When Mn2NiCu2 (P42/m) is calculated with r2SCAN, the E(lowest non-altermagnetic order) − E(lowest altermagnetic order) is -12.7 meV per magnetic atom.
We ran r²SCAN+U on monoclinic Cu2NiO4 (C2/c) and found that its bulk modulus B is 147 GPa.
When Ac2NI3 (Pbcn) is calculated with DD-RSH-CAM with spin-orbit coupling, the computed band-gap energy is 3.98 eV.
When SrCoMoN3 (C2/m) is calculated with r2SCAN, the atomic volume is 13.8 Å³/atom.